Crystal & Case & Functional & Distance between Ga and its nearest neighbor S in the +1 charge state [Å] & off-center displacement of Ga (charge state +1) [Å] & Distance between Ga and its nearest neighbor S in the -1 charge state [Å] & off-center displacement of Ga (charge state -1) [Å] \\
\hline
CdI2-type HfS2 & Ga-for-Hf substitution & r²SCAN+rVV10 & 2.26 & 0.88 & 2.48 & 0.01 \\